Calculated properties

We ran PBEsol, from the optical spectrum on Be12SiB6 in Pmm2 (wavelength: 633, thickness: 10) and found that its Drude plasma frequency is 4.43 eV.

When platinum digermanide in Fm-3m (wavelength: 830, thickness: 10) is calculated with r²SCAN, from the optical spectrum, the Drude plasma frequency is 6.23 eV.

We ran r²SCAN, from the optical spectrum on Ag4Bi3 in Immm and found that its Drude plasma frequency is 5.79 eV.

When Li5Be12Al12 in I-43m (wavelength: 1240, thickness: 10) is calculated with r²SCAN, from the optical spectrum, the Drude plasma frequency is 3.75 eV.

When CuZnSe2 in I-42d is calculated with r²SCAN, from the optical spectrum, the Drude plasma frequency is 3.64 eV.

When Mg3AlHf12C4N12 in Im-3m is calculated with r²SCAN, from the optical spectrum, the Drude plasma frequency is 5.04 eV.

We ran r²SCAN, from the optical spectrum on B19 WIr (wavelength: 1000, thickness: 10) and found that its Drude plasma frequency is 6.69 eV.

We ran r²SCAN, from the optical spectrum on LiPo4Te3 in Pm-3m and found that its Drude plasma frequency is 9.27 eV.